Task: estimate the r2SCAN meta-GGA result for Ce<sub>Si</sub> in ordered Ge<sub>0.25</sub>Si<sub>0.75</sub> in P-4m2 (an ordered alloy, on the 2g site with 2 Si + 2 Ge neighbours at a mean 2.38 Å) (remark: this charge state isn't settled; may be far off, from a poor partition).
Answer: cerium Bader net charge at a total defect charge of 0 1.39 e

Task: estimate the r2SCAN meta-GGA result for Ce on Ge's site in diamond-cubic Ge in Fd-3m.
Answer: cerium Bader net charge at a total defect charge of +1 1.46 e and cerium Bader net charge at a total defect charge of -1 1.47 e